First-principles data

[r2SCAN+U] Mg6 Mn1 O8 Zn1 (P4/mmm): elastic constant (C11) = 286 GPa, elastic constant (C12) = 107 GPa, elastic constant (C13) = 108 GPa, elastic constant (C33) = 290 GPa, elastic constant (C44) = 134 GPa, elastic constant (C66) = 133 GPa
[r2SCAN meta-GGA] Ir2 Ti1 Zr2 (Immm): formation energy = -0.83 eV per atom
[r2SCAN+rVV10] C₆H₅N₃O₂ (P2₁2₁2₁): electron density of states mass = 5.7 m_e, effective density of conduction states at 300 K = 3.4e+20 per cm³, distance to the next conduction band = 0.00 eV, hole mass = 12 m_e, hole density of states mass = 10 m_e, effective density of valence states at 300 K = 8.4e+20 per cm³
[r2SCAN+rVV10] Ca2 In1 N1 Sr1 (P4/mmm): magnetic moment = 0.00 μB per atom